Simulation summary

Cs5Sb2Br12 in C2/m
functional: r2SCAN+rVV10
formation energy from the elements: -1.37 eV/atom

AgSe₄Sn₂ in I4̄, no. 82
functional: r2SCAN+rVV10
average volume per atom: 28.0 Å³ per atom

Al₂Cu₂PdPtZr₂ in P4̄m2, no. 115
functional: DFT-r2SCAN
⟨ε_2^inter⟩ (800–2500 nm): 26

BaCu₄Te₃ in Cmcm, no. 63
functional: DFT-HSE06
calculated band-gap energy: 0.51 eV